Sc₄AsS₃ (I4/mmm, no. 139) was studied in r²SCAN, where its line resistivity at 8 nm linewidth and 300 K (square cross-section, r2SCAN with any spin-orbit coupling correction) equals 34.8 μΩ cm, its Drude relaxation time at 300 K (r2SCAN, with any spin-orbit correction) equals 6.4 fs, its Ziman resistivity ρ_e-ph at T = 77 K (r²SCAN plus SOC correction, if any) equals 3.54 μΩ cm, its r2SCAN plasma energy including any spin-orbit correction equals 5.44 eV, its (1/ρ)(dρ/dT) of the phonon-limited resistivity at 300 K in r2SCAN with any SOC correction equals 0.370 % per K and its resistivity along the most resistive direction divided by that along the least resistive (r²SCAN, any spin-orbit correction included) equals 1.03. Within r²SCAN+rVV10, harmonic, K6PbSe4 (P63mc) is found to have a r2SCAN wavenumber of the lowest Γ-point optical phonon (negative when imaginary) of 35 1/cm, an ω_max(Γ) (r2SCAN, no LO-TO splitting) of 165 1/cm, a minimum r2SCAN phonon frequency at cell-doubling zone-boundary points (negative if imaginary) of 17 1/cm, a largest imaginary phonon frequency (r2SCAN, given as negative, 0 if none) of 0 1/cm, a maximum phonon energy ħω_max (r²SCAN) of 188 1/cm and a phonon DOS centroid (r2SCAN) of 96 1/cm. Hg₄BeSe₅ (I4̄, no. 82) was studied in Boltzmann equation in r²SCAN+rVV10, where its average phonon linewidth-to-frequency ratio at 300 K from the Boltzmann transport equation with r2SCAN equals 11.97 %. Within r²SCAN-L, CaB₂C₂ (I4/mcm, no. 140) is found to have an average ¹³C shielding constant σ of 60.8 ppm and a between-site spread of carbon-13 nuclear magnetic shielding of 0 ppm.